HfSiO4 [I4_1/amd], point defect Fe_Hf, N↑ − N↓ equivalent to 6 μB at q = 0 and 5 μB at q = -1 by HISS + one-dimensional multiphonon theory with HSE06 coupling (remark: the spin is unsure; from an extrapolated curve; near or past the s-wave limit, so it only shows fast capture; such values missed their lab check badly, and real capture can be far faster) => direct multiphonon hole capture cross-section at 300 K, charge state -1 6.5e-14 cm²
short-circuited IrAl(110)/Hf0.5Zr0.5O2(001)/IrAl(110) capacitor with a ferroelectric Pca2_1 film, monodomain ordered-alloy ferroelectric 8 cation layers thick, CsCl-type IrAl constrained to its in-plane lattice, abrupt interfaces, polarization with respect to Fm-3m fluorite by TASK on r2SCAN+rVV10 geometries (remark: not checked against measurements) => electric field across the film thickness (negative when opposing the polarisation) 1.6 MV/cm
V_Si near the interface of SiO2 on the 4H polytype of SiC, (1-100) face, at a depth of 5.5 Å in the 4H-SiC from interface 1, site bound to 4 C by HSE06 (remark: one site in one model; the defect moves or rebonds away from this site; this method missed its lab check) => U_eff (q = +1) 0.80 eV, U_eff (q = 0) 0.21 eV, U_eff (q = -1) 0.24 eV
RuO2 [P42/mnm], rutile-type structure, in shear on (010) along [001], other stresses relaxed by r²SCAN (remark: run without spin, though a magnetic state lies lower at the highest stress) => minimum acoustic wave modulus ρv_min² (17.5% shear strain) 32.8 GPa, minimum acoustic wave modulus ρv_min² (24.5% shear strain) 32.7 GPa
Al(CH3CH(CH2)CH3)2(acac) adsorbed on Al-terminated NiAl(100), acac: acetylacetonate by detailed balance with unit sticking on RPBE//rev-vdW-DF2 (remark: the same calculation in rev-vdW-DF2 missed its lab check on binding energies) => log10(k_d/s⁻¹) for desorption at 200 °C 10.3, log10(k_d/s⁻¹) for desorption at 300 °C 12.2, log10(k_d/s⁻¹) for desorption at 400 °C 13.5
MoBr4···CH3OH precursor complex on the gas-phase oxidative-addition pathway to MoH(CH3O)Br4, multiplicity = 3 by PW6B95-D3(BJ)//ωB97X-D3(BJ) (remark: not checked against measurements) => enthalpy change from the free reactants at 298 K -64.3 kJ/mol
elementary step IrCl(CO)3* → IrCl(CO)2* + CO* over Ir(111) in the presence of 3.9 preadsorbed C2H5 species per nm², 1.03 nm² surface supercell by harmonic transition-state theory on optB88-vdW//rev-vdW-DF2 (remark: the same calculation in rev-vdW-DF2 missed its lab check on clean surfaces' barriers; the layer rearranges into a higher form than its reference, and a lower one may exist; may be too fast, as any rise to the separated fragments isn't counted) => log10 γ (reaction probability per gas-phase collision with the surface, no blocking by the layer, 300 °C) 0.0
ordered Hf0.5Zr0.5O2 [Pc], V_O–V_Zr center, O site, CN = 1 Hf + 2 Zr, ⟨d⟩ = 2.11 Å, M = 1 μB (q = -1) and 0 μB (q = -2) by DD-r2SCAN (remark: one charge is never the lowest (negative U); the host also self-traps holes; such values missed their lab check) => vertical luminescence energy for valence-band hole capture, initial defect charge -2 0.44 eV, vertical excitation energy from the VBM to the defect level, initial charge state -1 3.34 eV
aqueous cleavage of the Si-O bond of Si-OH at a corner of the cube Si8O12, whose other corners bear H (a cluster model of SiO2) by water, model with 3 extra explicit waters, reacting associatively in pure water by PBE0-D3(BJ)/SMD//B3LYP-D4 (remark: this method missed its lab check; the change with temperature is unreliable) => log10 k (Eyring, per bond, k in s⁻¹, 80 °C, pure water) -2.3, log10 k (Eyring, per bond, k in s⁻¹, 160 °C, pure water) -1.4
dimerized Si0.5Ge0.5(100)-(2×1) with all dimer atoms singly capped by hydrogen, etch step (*GeH)(*Si)2SiH + HCl(g) → (*Si)2SiHCl + *GeH2 (HCl breaking the Si-Ge dimer bond), reactant geometry at Si: r(Si–H) = 1.49, r(Si–Si) = 2.35 and 2.36, r(Si–Ge) = 2.46 Å, scissile bond 2.46 Å, A_cell = 1.22 nm² by r2SCAN+rVV10 (remark: not checked against measurements; one random arrangement of the alloy) => reactant adsorption energy (negative if bound) -0.16 eV, reaction energy from separated reactants to product -0.88 eV
AlF3, Al primary knock-on atom (PKA), α-AlF3, CN = 6 (F), 176 atoms, 0 K, knock-on along the Miller–Bravais direction [1 -0.81 -0.19 0.09], 38° from the closest bond, miss distance 1.0 Å to the F atom 3.4 Å in front, one MD run with 42.8 eV PKA energy by r2SCAN molecular dynamics => PKA kinetic energy at t = 404.63 fs 0.08 eV
quartz (SiO2) [P3_221], point defect Ag_Si, net magnetization 1 μB (q = -2), 0 μB (q = -3), metastable geometry for q = -2 by HISS (remark: an unsure charge correction; one vibration describes it poorly; such barriers missed their lab check, and real ones can be far lower) => classical barrier for electron capture at charge state -2 (configuration-coordinate diagram) 0.37 eV, Marcus-theory energy barrier to electron capture, initial charge -2 0.06 eV